## AgZnInSe3 in Cm, temperature: 900, bands: hse06
Boltzmann transport with scattering in proportion to the density of states (r2SCAN's bands fitted to HSE06's, with spin-orbit coupling) results
thermoelectric power of the undoped compound at 900 K, with relaxation time inversely proportional to the density of states: -476 uV/K

## Ge2TeSe in No. 160, temperature: 900, bands: hse06
Boltzmann transport with scattering in proportion to the density of states (r2SCAN's bands fitted to HSE06's, with spin-orbit coupling) results
thermoelectric power of the undoped compound at 900 K, with relaxation time inversely proportional to the density of states: -159 uV/K